DFT results

formula, symmetry, system, functional, result
VCoIrSi3, R3m, 2/2 SL, SevenNet-0 (machine-learned potential), V/N 14.6 Å^3/atom
Zn2Cd2SeTe3, R3m, 2 + 2 superlattice, GGA-PBEsol, "speed of sound (shear waves, polycrystal) 1.770 km/s; ΘD (elastic) 191.3 K"
YSeS, Pmmm, 1/1 SL, HSE, median optical transition energy 6.167 eV
Sb3TeS, P2/m, 1/1 SL, HSE, DOS within ~0.4 eV of EF 0.306 states/eV per atom